Computed values

## beryllium carbonate (BeCO$_3$) (No. 91)
r2SCAN meta-GGA results
energy of formation: -2.06 eV per atom
experiment: BeCO3 (phase not stated): formation enthalpy -245 kcal/mol (298.15 K)

## TiFeCo4Si2 (R-3m)
r2SCAN meta-GGA results
energy of formation: -0.53 eV per atom

## aluminium arsenate (AlAsO$_4$) (No. 109)
r2SCAN meta-GGA results
energy of formation: -2.15 eV per atom
experiment: AlAsO4 (P3121): formation enthalpy -1431.1 kJ/mol, or -2.4721 eV/atom (298.15 K)

## Al1 Fe3 O6 (No. 160)
r2SCAN meta-GGA results
energy of formation: -2.00 eV per atom

## Au3 I4 Tl1 (No. 2)
r²SCAN+rVV10 results
energy of formation: -0.17 eV per atom

## C2 Co16 Ga3 Ge4 Ti8 (No. 69)
r2SCAN meta-GGA results
energy of formation: -0.40 eV per atom

## RbPaSe3 (R-3m)
r²SCAN+rVV10 results
energy of formation: -1.56 eV per atom

## Fe1 Os5 Zr3 (No. 166)
DFT (PBE) results
energy of formation: -0.37 eV per atom

## Ag2CrO4 (I-42d)
r²SCAN+U results
energy of formation: -1.09 eV per atom
experiment: Ag2CrO4 (Pnma): formation enthalpy -712 kJ/mol (298 K)

## Ni4 Si1 U1 (No. 65)
r2SCAN meta-GGA results
energy of formation: -0.48 eV per atom

## Ag3 Na1 S3 Tl2 (No. 194)
r²SCAN+rVV10 results
energy of formation: -0.41 eV per atom

## ZrNi4Cd (P63mc)
r2SCAN meta-GGA results
energy of formation: -0.32 eV per atom